Calculated properties

Q: What does PET-OMat-S (machine-learned potential) give for monoclinic CdSnZn<sub>2</sub>Te<sub>4</sub> [C2/m, #12] (+3% biaxial strain in the (010) plane, other dimensions held) (remark: without LO-TO splitting)?
A: The top zone-centre optical mode is 129 cm^-1.

Task: estimate the DFT-HSE06 result for orthorhombic AlB<sub>2</sub>N<sub>3</sub> [Imm2, #44] (at 10 GPa).
Answer: computed minimum vertical band gap 4.820 eV

Q: What does DFT-r2SCAN give for Pb2HfO4 [P42/mbc]?
A: The crystallographic density D<sub>x</sub> is 8.636 g/cm3, the mean nearest-neighbour distance is 2.126 Å, the cell parameter a is 8.896 Å, the unit-cell edge length c is 6.384 Å and the average distance from the Pb site to its 3 nearest neighbors is 2.245 Å.

Task: estimate the DFT-PBEsol result for hexagonal Sc<sub>2</sub>PBi [P6<sub>3</sub>/mmc, #194].
Answer: ΔE<sub>f</sub> -1.15 eV atom⁻¹

Task: estimate the DFT-r2SCAN result for AuLi4 [I4/mmm] (on the lattice of AuMg4).
Answer: wavenumber of the lowest-lying optical phonon at the Brillouin zone centre (negative if imaginary) 44.72 cm^-1

Q: What does DFT-r2SCAN give for tetragonal LaRh<sub>2</sub>Zn<sub>2</sub>B [P4/mmm, #123]?
A: The cell volume per atom is 16.4 Å3/atom.

Q: What does SevenNet-l3i5 (machine-learned potential) give for cubic TiCuZnAl [F-43m, #216]?
A: The ΔE<sub>f</sub> is -0.23 eV atom⁻¹.

Q: What does DFT-r2SCAN give for tetragonal Mg<sub>2</sub>Zn<sub>3</sub>Te<sub>5</sub> [I-4m2, #119]?
A: The static dielectric constant κ is 9.2.

Q: What does PET-MAD-S 1.6 (machine-learned potential) give for half-Heusler YNiBi [F-43m] (at 8 GPa)?
A: The direction-averaged lattice contribution to the thermal conductivity at 300 K is 10.97 W/(m·K) and the mean phonon thermal conductivity κ<sub>ph</sub> at 300 K, excluding phonon-isotope scattering is 11.09 W/(m·K).

Task: estimate the HISS result for monoclinic HfZrS<sub>2</sub>Te<sub>2</sub> [Cm, #8] (+1% biaxial strain in the (100) plane).
Answer: computed minimum vertical band gap 1.097 eV

Task: estimate the vdW-DF result for tetragonal LaAgO [P4/nmm, #129].
Answer: bulk modulus B 47 GPa

Q: What does TASK give for tetragonal SrSn<sub>4</sub> [I4/mmm, #139]?
A: The density of electronic states g(E) within roughly 0.2 eV on either side of the Fermi level is 0.373 states/eV per atom.

Task: estimate the SOGGA11 result for Al6P5As [P-4m2].
Answer: elastic constant C<sub>13</sub> 69.50 GPa, elastic constant C<sub>33</sub> 120.3 GPa, elastic constant C<sub>44</sub> 51.79 GPa, polycrystalline Poisson's ratio ν (Hill average) 0.303, theoretical Vickers hardness (H<sub>v</sub>, empirical model) 5.951 GPa and polycrystalline longitudinal elastic wave velocity v<sub>l</sub> 7.303 km s⁻¹

Task: estimate the DFT-r2SCAN result for tetragonal Ca<sub>3</sub>BeN<sub>2</sub>O [P4/mmm, #123].
Answer: crystallographic density D<sub>x</sub> 2.890 g/cm3, mean nearest-neighbour distance 1.994 Å, cell parameter a 3.504 Å, unit-cell edge length c 8.110 Å and average first-shell bond length around the Ca site 2.465 Å

Task: estimate the DFT (LDA) result for half-Heusler CdCuSb.
Answer: computed VBM–CBM gap 0.00 eV

Q: What does DFT-r2SCAN give for monoclinic SiSe<sub>2</sub>F<sub>5</sub> [C2/m, #12]?
A: The density of electronic states g(E) within roughly 0.2 eV on either side of the Fermi level is 0.111 states/eV per atom.

Task: estimate the PET-MAD-S 1.6 (machine-learned potential) result for rhombohedral Ga<sub>5</sub>P<sub>4</sub>Sb [R3m, #160].
Answer: wavenumber of the lowest-lying optical phonon at the Brillouin zone centre (negative if imaginary) 45.02 cm^-1

Q: What does DFT (LDA) give for monoclinic CuSn<sub>2</sub> [C2/m, #12]?
A: The density of electronic states g(E) within roughly 0.2 eV on either side of the Fermi level is 0.348 states/eV per atom.

Q: What does r²SCAN+SOC give for orthorhombic Cu<sub>2</sub>CdSnSe<sub>2</sub>Te<sub>2</sub> [Fmm2, #42]?
A: The cell volume per atom is 27.3 Å3/atom.

Task: estimate the DFT-r2SCAN result for monoclinic Ca<sub>6</sub>SSe<sub>5</sub> [C2/m, #12].
Answer: static dielectric constant κ 11.1

Task: estimate the r²SCAN+D3(BJ) result for monoclinic Y<sub>4</sub>SbP<sub>2</sub>Se [P2/m, #10] (remark: doubtful: it includes the strain energy of another functional's geometry).
Answer: ΔE<sub>f</sub> -1.88 eV atom⁻¹

Task: estimate the r²SCAN+rVV10 result for Au6BSn2 [Fm-3m].
Answer: ΔE<sub>f</sub> 0.17 eV atom⁻¹

Q: What does vdW-DF-cx give for rhombohedral ZnSiN<sub>2</sub> [R3m, #160]?
A: The average electron effective mass is 0.22 m_0.

Q: What does GFN1-xTB (tight binding) give for tetragonal Ga<sub>4</sub>P<sub>2</sub>AsSb [I-42m, #121]?
A: The wavenumber of the lowest-lying optical phonon at the Brillouin zone centre (negative if imaginary) is 62.66 cm^-1.

Task: estimate the HISS result for tetragonal Cs<sub>2</sub>CrF<sub>5</sub> [P4/mmm, #123].
Answer: average electron effective mass 1.28 m_0

Q: What does rVV10 give for GeTiS2Se2 [P3m1]?
A: The wavenumber of the lowest-lying optical phonon at the Brillouin zone centre (negative if imaginary) is 14.77 cm^-1.

Q: What does OFR2 give for cubic MgZn<sub>3</sub>S<sub>4</sub> [P-43m, #215] (-4.5% biaxial strain in the (001) plane)?
A: The strain energy per atom is 22.70 meV/atom and the average of the two in-plane principal stresses (tension taken as positive) is -4.155 GPa.

Q: What does r²SCAN+D3(BJ)-ATM give for tetragonal Sr<sub>2</sub>ZnO<sub>2</sub>ClBr [I4mm, #107]?
A: The static dielectric constant κ is 10.5.

Q: What does DFT-PBEsol give for triclinic CuAg<sub>3</sub>In<sub>2</sub> [P1, #1]?
A: The ΔE<sub>f</sub> is 0.00 eV atom⁻¹.

Q: What does MACE-MPA-0 (machine-learned potential) give for hexagonal Cu<sub>2</sub>SbTe [P-6m2, #187]?
A: The bulk modulus B is 67 GPa.

Task: estimate the DFT-PBEsol result for orthorhombic CsBrF<sub>2</sub> [Pnnm, #58] (at 8 GPa) (remark: without LO-TO splitting).
Answer: top zone-centre optical mode 456 cm^-1

Q: What does PET-MAD-S 1.6+D3(BJ) (machine-learned potential) give for monoclinic LaSc<sub>2</sub>F<sub>3</sub>At<sub>6</sub> [Cm, #8]?
A: The isotropic shear modulus μ (Hill approximation) is 12.82 GPa, the Hill Young's modulus E<sub>H</sub> is 33.67 GPa and the polycrystalline Poisson's ratio ν (Hill average) is 0.314.